With RPBE, we obtain for P substituting for Al at the (211) twin boundary in θ-CuAl2 (boundary loaded with 1.36 solute atoms per nm²) (remark: not checked against measurements; may include another fault beside the boundary) a ΔE_seg, most stable site, referenced to the like site in bulk CuAl2 (negative for binding) of -0.29 eV.